compound	system	functional	Bader charge of the reacting Ru atom at the transition state [e]	Bader charge of the reacting C atom at the transition state [e]	Bader charge of the reacting H atom at the transition state [e]
bare ruthenium(0001)	reaction Hf(NMe2)4 → C8H23HfN4* + H* (by C-H scission; Hf(NMe2)4 = tetrakis(dimethylamido)hafnium) at a full inhibitor layer of 1,3-dimethylimidazol-2-ylidene (bound by IMe → C5H7N2* + ½ H2; 3.8 per nm²), less one molecule per cell,, 1.57 nm² cell	r2SCAN+rVV10	0.04	0.27	-0.06